| Crystal | Space group | Theory | Remark | Bulk modulus divided by modulus of rigidity | Longitudinal speed of sound [km s⁻¹] | Transverse acoustic velocity [km s⁻¹] | Average sound velocity [km s⁻¹] | Debye temperature [K] | Glass limit of κ_lat [W m-1 K-1] |
|---|---|---|---|---|---|---|---|---|---|
| ZnY4 | C2/m | DFT (r2SCAN) | metallic, and in good metals electrons carry most of the heat | 1.84 | 4.02 | 2.26 | 2.51 | 243 | 0.50 |